Computed values

Compound  Symmetry  System  Functional  Remark  Result
CdHgTe2  P3m1  Bi substituting for Te (site 4 of 6), substitution level 1/24  BLYP  doubtful: the moment doesn't fit the electron count, so bands are partly filled on this k-mesh  net spin moment of the cell 0.669 μB; largest spin moment on one atom 0.201 μB
Hf2ZrNi(110) surface  P4/mmm  slab thickness = 4.5 Å  PBEsol  -  work function 4.05 eV
K3MoO3F3  R3  -  LDA  doubtful: it includes the strain energy of another functional's geometry  energy of formation -2.72 eV per atom
Sc6AlN7(100) surface  C2/m  slab thickness = 9.8 Å  HSEsol  -  calculated smallest direct gap 2.115 eV
Sc3Ag2Ga4(001) surface  C2/m  slab thickness = 14.5 Å  HSE06  -  density of states within about 0.2 eV of the Fermi level 0.332 states/eV per atom
RhCo3  P4/mmm  -  PBEsol  doubtful  density of states within about 0.2 eV of the Fermi level 1.362 states/eV per atom
ZrBi  P213  neutral C interstitial, 32-atom cell, Zr-rich  PBEsol  -  defect formation energy 1.40 eV
MgNi2Cu3  R-3m  (0001) surface, 18.8 Å film  BLYP  -  work function 3.79 eV
TiNbMoAl  P4mm  Si substituting for Al, 1 in 8  r2SCAN+SOC  -  density of states within about 0.4 eV of the Fermi level 0.522 states/eV per atom
Zr4CoRu3Si4  P-1  -  HSE06  -  density of states within about 0.4 eV of the Fermi level 0.390 states/eV per atom
Hf4InC2As  P-6m2  neutral In interstitial, 32-site supercell  r2SCAN+SOC  -  density of states within about 0.4 eV of the Fermi level 0.237 states/eV per atom
Ti4FeRh(110) surface  P4/mmm  slab thickness = 8.5 Å  HSE06  -  work function 4.25 eV
Pb4Sn2Se5Te  P3m1  neutral Se-on-Sn antisite (site 2 of 2), 36-atom cell  PBEsol  doubtful  calculated gap between filled and empty levels 0.000 eV
Hf2PtSe4Te2  -  neutral Pt antisite on the Se site (site 3 of 4) in a sheet, 27-site supercell  HSE06  -  calculated widest gap near the Fermi level 0.476 eV; calculated gap between filled and empty levels 0.476 eV
Mo2RhPt  P4/mmm  neutral Rh antisite on the Mo site, 32-atom supercell, referenced to the pure elements  r2SCAN  -  defect formation energy 0.26 eV
Bi2Sb2S3Se3  -  neutral missing Se atom (next to 3 Bi and 2 Sb) in a sheet, 30-atom supercell, referenced to the pure elements  r2SCAN  -  defect formation energy 1.32 eV
Fe2CoPt3  Cmmm  -  EAM (force field)  -  volume 12.8 Å³ per atom
VMoRu(100) surface  P4/nmm  slab thickness = 7.5 Å  BEEF-vdW  -  density of states within about 0.2 eV of the Fermi level 0.994 states/eV per atom
Ti3Pd3SiGe2  P-62m  -  LAK  -  density of states within about 0.4 eV of the Fermi level 0.555 states/eV per atom
Mo3S2Se3Te  Cm  2D form, 1 layer thick  r2SCAN+D3(BJ)  -  mean electron mass 0.53 electron masses
Ti4Ta3NbC8  C2/m  -  PBEsol  -  bulk modulus 300 GPa
Cs3TeO4F  P-43m  Cl substituting for O, substitution level 1/16  r2SCAN  -  net spin moment of the cell 1 μB; largest spin moment on one atom 0.232 μB
kyanite (Al2SiO5)  P-1  Ag substituting for Al (site 4 of 4), substitution level 1/8  SevenNet-l3i5+D3(BJ) (machine-learned potential)  -  substitution energy 9.48 eV
YRuSn3(100) surface  I4mm  slab thickness = 9.3 Å  LDA  doubtful: the cells may differ in a second way, such as a distortion that only some of them made, so their differences needn't come from the stated change  work function 4.42 eV